Calculated properties

## slab model of the orthorhombic Pca21 HfO2 (100) surface (free-standing, 12 cation layers), polar axis c, bare
r2SCAN+rVV10 results
remark: not checked against measurements
effective coordination number in cation layer 1 (counted from the surface, mean of both faces): 4.9
effective coordination number in cation layer 2 (counted from the surface, mean of both faces): 6.3
effective coordination number in cation layer 3 (counted from the surface, mean of both faces): 6.7
effective coordination number in cation layer 4 (counted from the surface, mean of both faces): 6.8
effective coordination number in cation layer 5 (counted from the surface, mean of both faces): 6.8
effective coordination number in cation layer 6 (counted from the surface, mean of both faces): 6.8